First-principles data

Formula & Symmetry & Case & Theory & Remark & a_iso(⁹¹Zr) [MHz] \\
\hline
m-zirconium dioxide & - & Cl_O-H_i pair, charge -1, spin 1/2, on the O site with 3 Zr at a mean 2.09 Å, about C1 symmetry, nucleus: Zr with 6 O at 2.04 to 2.38 Å, 1 H at 2.11 Å and 1 Cl at 2.73 Å, 3.56 Å from the atom with the most spin & r2SCAN on HSE06 geometries & hardly checked against measurements for such a metal; much of the isotropic part may be the PAW potential's error; the isotropic part is numerically unsure by about 3 MHz; the orbital term is left out, and may be large; the isotropic part lacks core polarization; in a test radical the isotropic part was over 25% off the all-electron value & 5.68 \\
HZO (HfZrO4) & Pc, no. 7 & F_O-Sc_Hf pair, polar orthorhombic phase, Hf and Zr in alternate (001) planes, charge -1, spin 1/2, on the O site with 2 Hf and 1 Zr at a mean 2.11 Å, about C1 symmetry, nucleus: Zr with 7 O at 2.02 to 2.30 Å, 3.52 Å from the atom with the most spin & PBEsol on HSE06 geometries & hardly checked against measurements for such a metal; much of the isotropic part may be the PAW potential's error; the isotropic part is numerically unsure by about 3 MHz; the orbital term is left out, and may be large; the isotropic part lacks core polarization & -6.02 \\
wurtzite AlN & P63mc & Zr on Al's site next to Zr on Al's site, charge +1, spin 1/2, about Cs symmetry, nucleus: Zr with 4 N at 2.04 to 2.09 Å, part of the defect and with the most spin, mean of 2 alike & HSE06 hybrid DFT & hardly checked against measurements for such a metal; much of the isotropic part may be the PAW potential's error; the isotropic part is numerically unsure by about 3 MHz; the orbital term is left out, and may be large; the isotropic part lacks core polarization & -11.2 \\
hexagonal La2O3 & P-3m1 & N on O's site next to Zr on La's site, charge +3, spin 1/2, on the O site with 4 La at a mean 2.39 Å, about C1 symmetry, nucleus: Zr with 5 O at 2.08 to 2.17 Å and 1 N at 2.25 Å, part of the defect, 2.25 Å from the atom with the most spin & PBEsol on HSE06 geometries & the isotropic part is numerically unsure by about 3 MHz; the isotropic part lacks core polarization & 0.57 \\